Computed values

| compound | space group | theory | electron mass (in the ab plane) [m_e] | electron mass (along c) [m_e] |
|---|---|---|---|---|
| tetragonal F12 K4 Mn3 | #141 | r2SCAN+U | 15 | 9.1 |